First-principles data

According to HSE06 on r2SCAN geometries, a Ga atom (bonded to 4 O; 3.90 Å from the defect) at interstitial H (charge -1; as H on metal; nearest metals In at 1.8 Å, In at 2.1 Å, In at 3.1 Å, Ga at 3.3 Å and Ga at 3.3 Å) in amorphous In-Ga oxide (In:Ga = 1:1) (remark: such values missed their lab check; a learned potential made the glass; usually not the lowest form at this charge; includes a lasting rearrangement of the glass) has a ⁷¹Ga quadrupole coupling constant (C_Q) of 16.8 MHz.
At the r²SCAN level, a Ga atom (bonded to 4 O; 3.58 Å from the defect) at interstitial H (charge -1; as H on metal; nearest metals In at 1.8 Å, In at 1.9 Å, Ga at 2.9 Å, Ga at 3.0 Å and Ga at 3.1 Å) in a-InGaZnO (In:Ga:Zn = 3:2:1) (remark: such values missed their lab check; a learned potential made the glass; usually not the lowest form at this charge; includes a lasting rearrangement of the glass; the sign means little, as η is near 1) shows a ⁷¹Ga quadrupole coupling constant (C_Q) of -20.2 MHz and an electric-field-gradient (EFG) asymmetry η of 0.98.
According to LAK on r2SCAN geometries, a Ga atom (bonded to 4 O; 3.00 Å from the defect) at an O vacancy holding two H (charge 0; as two H on metals; the missing O was bonded to 2 Ga and 1 Zn; nearest metals Ga at 1.7 Å, Zn at 1.8 Å, Ga at 2.1 Å, Ga at 3.0 Å and Ga at 3.3 Å) in amorphous Ga-Zn oxide (Ga:Zn = 2:1) (remark: such values missed their lab check; a learned potential made the glass) has a ⁷¹Ga quadrupole coupling constant (C_Q) of 13.3 MHz.
At the r²SCAN level, a Ga atom (bonded to 5 O; 3.33 Å from the defect) at an O vacancy (charge 0; the missing O was bonded to 3 Ga; nearest metals Ga at 1.4 Å, Ga at 1.7 Å, Ga at 2.5 Å, Ga at 3.3 Å and Ga at 3.4 Å) in amorphous Ga₂O₃ (remark: such values missed their lab check; a learned potential made the glass) shows a ⁷¹Ga quadrupole coupling constant (C_Q) of 18.3 MHz and an electric-field-gradient (EFG) asymmetry η of 0.73.